Computed values

With r2SCAN+rVV10, we obtain for CuScP<sub>2</sub>Se<sub>6</sub> (monolayer, CuInP<sub>2</sub>S<sub>6</sub>-type) (uniform polarization reversal at fixed lattice, starting with the dipole pointing up, s is the path length over all atoms) (remark: not checked against measurements) a voltage of the top-side vacuum with respect to the bottom-side vacuum at a path length s of 0.28 Å of 0.42 V, a voltage of the top-side vacuum with respect to the bottom-side vacuum at a path length s of 0.63 Å of 0.30 V, a voltage of the top-side vacuum with respect to the bottom-side vacuum at a path length s of 0.92 Å of 0.19 V, a voltage of the top-side vacuum with respect to the bottom-side vacuum at a path length s of 1.3 Å of 0.09 V and a voltage of the top-side vacuum with respect to the bottom-side vacuum at a path length s of 1.68 Å of 0.00 V.